Calculated properties

Ga$_{2}$InK (space group Fm$\bar{3}$m) by DFT-PBEsol (remark: doubtful: the cell and its end members may not have kept one structure) → mixing enthalpy with respect to Fm$\bar{3}$m KIn$_{3}$ and Fm$\bar{3}$m KGa$_{3}$ -23.32 meV per atom